At the HSE06 level, Al3Cu5Ru4 (space group P3m1) shows a density of states within about 0.4 eV of the Fermi level of 0.438 states/eV per atom.
At the r²SCAN+rVV10 level, Mo2S8TiW (space group Imm2) shows a density of states within about 0.4 eV of the Fermi level of 0.255 states/eV per atom.